{"compound": "the aqueous cleavage of the Si-N bond of Si(NH2)3-N(SiH3)2 (a cluster model of silicon nitride) by water (helped by F⁻)", "system": "3 further explicit waters, etchant at 1 mol/L, associative path", "method": "LC-ωPBE-D3(BJ)/SMD//B3LYP-D4", "remark": "this method missed its lab check; ωB97M-V's Si-N barriers are far below those from measured etch rates", "Gibbs free energy barrier at 25 °C (largest rise from the reactants or any preceding minimum) [kJ/mol]": 87.2, "log10 of the per-bond transition state theory rate in s⁻¹ at 25 °C in 1 M etchant": -2.5}